Computed values

Ti2Co in I4/mmm, No. 139 was studied in PET-OMat-S (machine-learned potential) (remark: without LO-TO splitting), where its highest-frequency Γ mode without LO–TO splitting equals 330 cm^-1.
RhPtGe in F-43m, No. 216 was studied in optB86b-vdW (remark: without LO-TO splitting), where its highest-frequency Γ mode without LO–TO splitting equals 242 cm^-1.
LaLuScCd3 in I4/mmm, No. 139 was studied in MACE-MPA-0 (machine-learned potential) (remark: without LO-TO splitting), where its highest-frequency Γ mode without LO–TO splitting equals 152 cm^-1.
SrCaCdAsSb in Cmc21 (-2% uniaxial strain along [100]) was studied in DFT-PBEsol (remark: without LO-TO splitting), where its highest-frequency Γ mode without LO–TO splitting equals 219 cm^-1.
HfSnO4 in Cmmm, No. 65 (external pressure of 3 GPa) was studied in PET-MAD-S 1.6 (machine-learned potential) (remark: without LO-TO splitting), where its highest-frequency Γ mode without LO–TO splitting equals 795 cm^-1.
La4SnGe3 in Cm was studied in PET-OMat-S (machine-learned potential) (remark: without LO-TO splitting), where its highest-frequency Γ mode without LO–TO splitting equals 162 cm^-1.
CsKH2 in R3m was studied in DFT-r2SCAN (remark: without LO-TO splitting), where its highest-frequency Γ mode without LO–TO splitting equals 759 cm^-1.
WMoSi2 in Imm2 was studied in SevenNet-l3i5 (machine-learned potential) (remark: without LO-TO splitting), where its highest-frequency Γ mode without LO–TO splitting equals 462 cm^-1.
Ru2Al3 in I4/mmm (+1.12% shear strain between [100] and [001]) was studied in PET-MAD-S 1.6 (machine-learned potential) (remark: without LO-TO splitting), where its highest-frequency Γ mode without LO–TO splitting equals 410 cm^-1.
Within DFT-PBEsol, ordered Sc0.6Al0.4N in R-3m, No. 166 (+1% isotropic strain within the (0001) plane) (remark: without LO-TO splitting) is found to have a highest-frequency Γ mode without LO–TO splitting of 719 cm^-1.
Within DFT-r2SCAN, In4N3Sb in Pm, No. 6 (remark: without LO-TO splitting) is found to have a highest-frequency Γ mode without LO–TO splitting of 525 cm^-1.
RbSrBiBr6 in P312, No. 149 was studied in CAM-B3LYP (remark: without LO-TO splitting), where its highest-frequency Γ mode without LO–TO splitting equals 154 cm^-1.
Within SOGGA, Li6PO5Cl in F-43m (remark: without LO-TO splitting) is found to have a highest-frequency Γ mode without LO–TO splitting of 1016 cm^-1.
Within MACE-MPA-0 (machine-learned potential), VRuFe4 in F-43m, No. 216 (at the lattice parameters of TaRuFe4) (remark: without LO-TO splitting) is found to have a highest-frequency Γ mode without LO–TO splitting of 247 cm^-1.
Within DFT-r2SCAN, TiAl3-type TaPt3 (remark: without LO-TO splitting) is found to have a highest-frequency Γ mode without LO–TO splitting of 170 cm^-1.
In4AlGaN6 in Pm, No. 6 (under uniaxial strain of +2% in the [100] direction, other dimensions fixed) was studied in PET-OMat-S (machine-learned potential) (remark: without LO-TO splitting), where its highest-frequency Γ mode without LO–TO splitting equals 633 cm^-1.